Calculated properties

1. ZrSi (Cmcm), stoichiometric crystal: PBEsol + transition-state theory with r2SCAN vibrations (remark: the same calculation in r2SCAN missed its lab check on diffusion in compounds; a lower path may exist) activation energy for net-transport (not tracer) diffusion of Zr along the a axis at 300 °C 5.81 eV, log10 of the mass-transport (non-tracer) diffusion coefficient of Zr along the a axis in cm²/s at 100 °C -78.7, log10 of the mass-transport (non-tracer) diffusion coefficient of Zr along the a axis in cm²/s at 300 °C -51.3, log10 of the mass-transport (non-tracer) diffusion coefficient of Zr along the a axis in cm²/s at 400 °C -43.7